We ran r²SCAN+rVV10 on the band of the C-C stretch of CH3 bonded to C (mixed with the rock of CH3 bonded to C; 2 modes per cell) at the reacting site after the step O-H* + Mo(NtBu)2(NMe2)2 → O-Mo(NtBu)2(NMe2)* + HNMe2 on α-cristobalite SiO2(101) with a single-silanol density of 4.9 nm⁻² (1.6 nm² surface cell) (remark: not checked against measurements; the product may have lower forms) and found that its infrared intensity (per cell, field normal to the surface) is 0.7 km/mol.